DFT results

When a (110) slab of TaCu2Al intermetallic (P4mm) (9.9 Å film) is calculated with r2SCAN meta-GGA, the average nearest-neighbour interatomic distance is 2.523 angstrom, the film thickness measured between the outermost atomic centers is 8.181 angstrom and the shortest interatomic distance is 2.434 angstrom.
When Sr2TeBr2 (R-3m) is calculated with rVV10, the orientationally averaged effective hole mass (harmonic average) is 0.669 m₀, the Hill shear modulus is 10.42 GPa, the Young's modulus (Voigt–Reuss–Hill average) is 26.78 GPa, the C11 is 45.36 GPa and the C12 is 13.98 GPa.
We ran HISS on the (11-20) surface of BaCeN2 (P63/mmc) (7.3 Å film) and found that its computed band gap Eg is 1.53 eV.
We ran MACE-MPA-0 (machine-learned potential) on Ta substituting for Nb in HfNbTe4 (P-3m1) (1 in 4) (remark: doubtful: it includes the strain energy of another functional's geometry) and found that its substitutional energy is 0.35 eV.
When the (10-11) surface of YbHg2 (P6/mmm) (10.6 Å film) is calculated with DFT (PBEsol) (remark: doubtful), the average DOS within approximately ±0.2 eV of the Fermi level is 1.369 states/eV per atom.
We ran vdW-DF-cx on a (10-11) slab of CoPt4 intermetallic (about 7 Å thick ({733} on the underlying cubic axes), with Ir for the outermost Pt) and found that its average DOS within approximately ±0.2 eV of the Fermi level is 1.550 states/eV per atom, its spin polarization around the Fermi energy is -10.61 % and its largest on-site spin moment is 1.902 μ_B.
When Pu2Rh2In intermetallic (P4/mbm) is calculated with HSE06 hybrid DFT, the average DOS within approximately ±0.2 eV of the Fermi level is 0.362 states/eV per atom, the spin polarization around the Fermi energy is -2.56 % and the largest on-site spin moment is 4.679 μ_B.
When a neutral In vacancy in Rb2TlInO4 (P2/m) (32-atom cell) is calculated with DFT (PBEsol), the M_tot per cell is 3 μ_B and the largest on-site spin moment is 0.273 μ_B.
When Fe2STe (P4mm) is calculated with rev-vdW-DF2, the volume is 18.6 Å^3/atom.
When a (010) slab of Rb2CuVS4 (rubidium copper vanadium sulfide) (Fddd) (6.6 Å film) is calculated with r2SCAN meta-GGA, the computed direct gap Eg,dir is 1.624 eV.
When the neutral Ar_i defect in SiO2 (Cmc21) (24-atom cell) is calculated with HSE06 hybrid DFT, the maximum change in position of a host atom is 0.175 angstrom.
We ran DFT (PBEsol) on a (11-20) slab of MgHf2C (magnesium hafnium carbide) (R-3m) (6.5 Å film) and found that its surface energy γ is 2.22 J m⁻².
When Au2Cu3 intermetallic (Immm) is calculated with DFT (PBEsol), the θD from elastic constants is 215.4 K.
We ran HSE06+D3(BJ) on a 2D slab of TiTe (titanium telluride) (P4/nmm) (3 layers) and found that its computed band gap Eg is 0.00 eV.
When the neutral Va_Pd defect (site 5 of 5) in VPd14Ga intermetallic (P4/mmm) (32-atom cell) is calculated with r2SCAN meta-GGA, the average DOS within approximately ±0.4 eV of the Fermi level is 0.974 states/eV per atom.
When the neutral V_Ga defect (site 2 of 2) in ZnGa3Al12 intermetallic (P4/mmm) (32-atom cell) is calculated with r2SCAN meta-GGA, the average outward displacement of the defect's nearest neighbors is -0.066 angstrom and the maximum change in position of a host atom is 0.121 angstrom.